At the SevenNet-l3i5 (machine-learned potential) level, monoclinic yttrium indium gallium nitride Y$_{6}$InGaN$_{8}$ in C2/m shows a lowest q = 0 optical phonon frequency ν$_{opt}$ (minus sign if imaginary) of 44.03 1/cm.